Q: What does a mean-field microkinetic model on optB88-vdW//rev-vdW-DF2 (worse than guessing on published processes) give for thermal ALD of Ir on Ir(111) using Ir(Me-amd)(CO)2 and H2O (doses: 10 Pa for 2 s then 100 Pa for 10 s, with 5 s purges, Me-amd: N,N'-dimethylacetamidinate) (remark: this model missed its lab check; the model has no sink for the precursor's carbon, so any that stays limits growth; unlimited, CVD-like growth from an endless supply of gas, with solid C favoured)?
A: The net Ir growth per cycle at 200 °C is 1.2 atoms/nm², the net Ir growth per cycle at 300 °C is 60 atoms/nm² and the net Ir growth per cycle at 400 °C is 400 atoms/nm².

Task: estimate the ωB97X-D3(BJ) result for the product complex of the gas-phase ligand exchange Cu(dmap)2 + Si2H6 → CuH(dmap) + CH3N(CH3)CH2CH(CH3)OSiH2SiH3 (doublet; dmap: 1-dimethylamino-2-propoxide).
Answer: d(Cu–O) for the bond broken by the reaction 2.02 angstrom, MBO of the Cu–O bond that breaks in the reaction 0.32, d(Si–H) for the bond broken by the reaction 4.30 angstrom, MBO of the Si–H bond that breaks in the reaction 0.00, d(Cu–H) for the bond formed by the reaction 1.53 angstrom and Mayer bond order for the copper–hydrogen bond established in the course of the reaction 0.96

Q: What does rev-vdW-DF2 on r2SCAN+rVV10 geometries give for the reaction Si-C + H2O → Si-OH + H-C of one molecule with one Si-C bond in amorphous SiBCN containing 8 atomic percent hydrogen (modeled as Si28B24N54C8H10) (scission of a representative 1.9 Å bond, with 2 N and 2 C around the attacked silicon and 2 B and 2 Si around the leaving carbon, whose other bonds lie 95°, 115° and 130° from it) (remark: not checked against measurements; the glass is a bond-switching model; this glass's gap and easiest reactions may be those of defects)?
A: The encounter complex energy relative to the infinitely separated molecule and glass is -0.17 eV.

Task: estimate the rev-vdW-DF2//r2SCAN+rVV10 result for the reaction [C5H7O2]* + Ru(cymene)(chd) → [C5H7O2]Ru(cymene)* + chd (Ru(cymene)(chd) = (1,3-cyclohexadiene)(p-cymene)ruthenium) at a full inhibitor layer of acetylacetone (enol) (bound by Hacac → C5H7O2* + ½ H2; 2.5 per nm²) on clean Ru(0001) surface (1.57 nm² supercell) (remark: not checked against measurements; from a constrained structure, not a true saddle; the products lie above the transition state).
Answer: transition-state energy relative to the separated reactants 1.70 eV

Q: What does r2SCAN+rVV10 give for atomic O adsorbed on bare C54-TiSi2(001) (coverage 0.64 per nm²) (remark: the thin slab distorts; the surface is metastable, as it has a lower form)?
A: The slab deformation energy is 0.25 eV, the E_int between the deformed adsorbate and surface is -7.16 eV, the nonlocal correlation contribution to the adsorption energy (dispersion) is -0.07 eV, the ΔZPE_ads is 0.08 eV and the highest harmonic vibrational frequency of the adsorbate is 747 cm^-1.

Q: What does r2SCAN+rVV10 give for RuO4 adsorbed on a full inhibitor layer of benzotriazole (bound by benzotriazole + OH* → C6H4N3* + H2O; 2.1 per nm²) on amorphous SiO2 with 4.1 OH per nm² (1.45 nm² cell) (remark: not checked against measurements; one patch of a glass that a learned potential made; the slab has a lower form)?
A: The ΔE_ads for the molecularly adsorbed state (negative = stable) is -0.64 eV.

When V5O9 (P-1) is measured, the formation enthalpy is -3380.4 kJ/mol (298 K).
Q: What does r2SCAN+rVV10//rev-vdW-DF2 give for Magnéli phase V5O9 in P-1, #2 (remark: not checked against measurements; open d shells are described poorly without a U)?
A: The ΔH_f is -2.73 eV/atom.

Q: What does r²SCAN give for nitrogen incorporated in place of oxygen in a low-density amorphous InGaZnO4 network (mass density 5.53 g/cm³) (O site, original bond lengths Zn–O 1.82 Å, Ga–O 1.90 Å, In–O 2.21 and 2.49 Å) (remark: a learned potential made the glass; not checked against measurements, and a related check on crystals missed; one site in one model)?
A: The energy change on filling the oxygen vacancy from ½N2 (charge 0 before and -1 after, Fermi level at the conduction band edge, negative if favourable) is -0.26 eV and the energy change on filling the oxygen vacancy from ½N2 (charge +2 before and -1 after, Fermi level at the conduction band edge, negative if favourable) is -0.25 eV.

Q: What does rev-vdW-DF2 give for the reaction Al(CH3CH(CH2)CH3)3Cl* → Al(CH3CH(CH2)CH3)2Cl* + CH3CH(CH2)CH3* on Al-terminated γ-TiAl(110) (remark: this method missed its lab check; only an estimate, as no saddle converged)?
A: The barrier height from the adsorbed reactant to the transition state is 0.36 eV.

Q: What does r²SCAN give for S substituting for Al at the coincidence interface of Al-terminated θ-CuAl2(001) with Ti(0001) (one solute atom per 1.08 nm², matched at 3:15 surface cells, rotated by 15°, Ti strained by 0.1% and -3.6%) (remark: not checked against measurements; an idealized interface, with no sites tried inside the Ti; the partner has distorted; a lower, rearranged form isn't counted; the host has moments that may be an artifact; the interface was relaxed in a higher electronic state; the conductor would break within itself first)?
A: The free-surface segregation energy from a substitutional site in bulk CuAl2 (negative if bound) (solute on the Ti fracture surface) is -3.74 eV.

Q: What does RPBE on r2SCAN+rVV10 geometries give for one W atom on an unsupported 1H-MoS2 monolayer in which a single Mo is replaced with Re (remark: the same calculation in r2SCAN+rVV10 missed its lab check; a lower state that displaces an atom of the sheet isn't counted)?
A: The E_bind at the most favourable binding site, free-atom reference, positive when bound is 3.96 eV and the energy relative to an adatom on the pristine sheet at its deepest site is -2.66 eV.

Q: What does r2SCAN + transition-state theory with r2SCAN vibrations give for scandium trialuminide in Pm-3m, #221 (0.2 atomic percent excess scandium) (remark: this method missed its lab check on diffusion in compounds; a lower path may exist)?
A: The activation energy for net-transport (not tracer) diffusion of Al at 300 °C is 1.87 eV, the log₁₀ of the Al diffusivity for net mass transport (not the tracer diffusivity) in cm²/s at 100 °C is -27.8, the log₁₀ of the Al diffusivity for net mass transport (not the tracer diffusivity) in cm²/s at 300 °C is -19.0, the log₁₀ of the Al diffusivity for net mass transport (not the tracer diffusivity) in cm²/s at 400 °C is -16.5, the pre-exponential term D_0 of Al diffusion (net transport, not tracer) is 0.003 cm²/s and the activation volume describing the pressure dependence of the net-transport, non-tracer diffusivity of Al is 0.99 atomic volumes.

Task: estimate the r2SCAN+rVV10 result for a freestanding HfO2 membrane with (011) faces and 8 cation layers, derived from the monoclinic P21/c polymorph (with 3 adsorbed H2O per face in a 37 Å² surface unit cell) (remark: not checked against measurements).
Answer: average bond length d_avg between surface OH and its 3 coordinating cations 2.28 angstrom, mean Bader charge of surface μ_3-OH -0.70 e, mean H2O–cation bond distance for surface H2O with 1 cation neighbour 2.30 angstrom and average Bader charge on surface H2O species coordinated to 1 metal atom 0.00 e

Task: estimate the r²SCAN result for an O atom (bonded to 3 Zn; 2.78 Å from the defect) at an O vacancy (charge 0; the missing O was bonded to 2 In and 2 Zn; nearest metals In at 1.6 Å, Zn at 1.8 Å, Zn at 2.1 Å, In at 2.3 Å and Ga at 3.7 Å) in amorphous indium gallium zinc oxide with an atomic ratio of In:Ga:Zn = 5:1:6 (remark: not checked against measurements; a learned potential made the glass; with the core hole its sign may differ).
Answer: initial-state O 1s core-level shift (CLS) from the mean O binding energy in the defect-free film -0.40 eV and O 1s binding energy shift without final-state effects, relative to the same atom in the absence of the defect 0.32 eV

Task: estimate the a collision-limit estimate on r2SCAN-D4//PBE0-D3(BJ) result for the gas-phase reaction Co2(CO)8 → 2 Co(CO)4 (remark: not checked against measurements; the dimer is a loose pair).
Answer: log10 of the upper limit to the high-pressure-limit rate constant (s⁻¹) at 200 °C 7.5, log10 of the upper limit to the high-pressure-limit rate constant (s⁻¹) at 300 °C 9.9 and log10 of the upper limit to the high-pressure-limit rate constant (s⁻¹) at 400 °C 11.6

Q: What does ωB97M-V/SMD//B3LYP-D4 with 12 explicit outer waters give for the aqueous half-reaction [RuF2(OH)3(H2O)]⁻ + e⁻ ⇌ [RuF2(OH)3(H2O)]²⁻ (remark: the method's mean absolute error on like measurements is 0.19 V)?
A: The standard electrode potential relative to the standard hydrogen electrode (SHE) is 0.39 V.

Q: What does scalar-relativistic r2SCAN give for the Ti + Os system (two neutral atoms in free space) (lowest unrestricted SCF solution located)?
A: The twice the total spin projection (2S_z) at 0.3 Å is 4, the twice the total spin projection (2S_z) at 0.35 Å is 4, the twice the total spin projection (2S_z) at 0.4 Å is 2, the twice the total spin projection (2S_z) at 0.45 Å is 2, the twice the total spin projection (2S_z) at 0.5 Å is 2 and the twice the total spin projection (2S_z) at 0.6 Å is 2.

Q: What does scalar-relativistic ωB97M-V give for the Ti + Nb system (two neutral atoms in free space) (lowest electronic state found, head-on collision, vs. center-of-mass energy) (remark: not checked against measurements)?
A: The minimum internuclear distance at a collision energy of 1 eV is 1.630 angstrom, the minimum internuclear distance at a collision energy of 3 eV is 1.559 angstrom, the minimum internuclear distance at a collision energy of 10 eV is 1.423 angstrom, the minimum internuclear distance at a collision energy of 30 eV is 1.247 angstrom, the minimum internuclear distance at a collision energy of 100 eV is 1.017 angstrom and the minimum internuclear distance at a collision energy of 300 eV is 0.802 angstrom.

Task: estimate the r²SCAN result for carbon in Fd-3m, #227 ([100] tensile test at a constant confining pressure of 4 GPa, other stresses relaxed, stress and strain measured from the hydrostatically compressed state).
Answer: minimum phonon frequency over q-points commensurate with a small supercell at a tensile strain of 20% (excluding acoustic modes at Γ, imaginary given as negative) 16.18 THz, minimum phonon frequency over q-points commensurate with a small supercell at a tensile strain of 27.5% (excluding acoustic modes at Γ, imaginary given as negative) 12.00 THz and minimum phonon frequency over q-points commensurate with a small supercell at a tensile strain of 30% (excluding acoustic modes at Γ, imaginary given as negative) 9.24 THz

Task: estimate the r2SCAN + T-matrix and Boltzmann transport result for N on O's site in wurtzite BeO in P63mc (charge -1, no free-carrier scattering, 1e20 defects/cm³) (remark: this method missed its lab check on dopants that give free carriers; the defect's scattering is probably a little low; the change in the bonds probably reaches beyond the atoms calculated).
Answer: average phonon-defect relaxation rate 1/τ at 3 THz, force-constant change only 0.026 ns⁻¹, average phonon-defect relaxation rate 1/τ at 4 THz, force-constant change only 0.11 ns⁻¹, average phonon-defect relaxation rate 1/τ at 6 THz, force-constant change only 0.80 ns⁻¹, average phonon-defect relaxation rate 1/τ at 8 THz, force-constant change only 3.0 ns⁻¹, average phonon-defect relaxation rate 1/τ at 12 THz, force-constant change only 25 ns⁻¹ and average phonon-defect relaxation rate 1/τ at 16 THz, force-constant change only 29 ns⁻¹

Q: What does rev-vdW-DF2 give for CH3N(CH2)CH2CH2N(CH3)CH3 adsorbed on Ni/Si-terminated NiSi(111)?
A: The net QTAIM charge on the adsorbate is -0.69 e, the work function change upon adsorption at one adsorbate per 1.16 nm² is -1.84 eV and the highest harmonic wavenumber of the adsorbate is 3039 cm^-1.

Task: estimate the B2GP-PLYP-D3(BJ)//ωB97X-D3(BJ) result for the gas-phase ion-pair formation e⁻ + TiH → Ti⁺ + H⁻ + e⁻ (remark: not checked against measurements).
Answer: thermochemical threshold E_th(0 K) 8.41 eV

Q: What does r2SCAN+rVV10 give for wz-GaN:Zn,Ti with 16.7% Zn and 16.7% Ti as percentages of all cation sites (fully relaxed, one Ga32Zn8Ti8N48 SQS, lowest unconstrained polarization switching pathway found for 48 f.u.)?
A: The average volume per cation in the transition-state structure is 23.64 Å³, the c/a at the transition state is 1.629 and the calculated band gap (at the transition state) is 1.61 eV.

Task: estimate the PBE0-D3(BJ)//ωB97X-D3(BJ) result for the dissociation of InFI into InF and I in the gas phase (remark: not checked against measurements).
Answer: ΔE_diss(0 K) 0.86 eV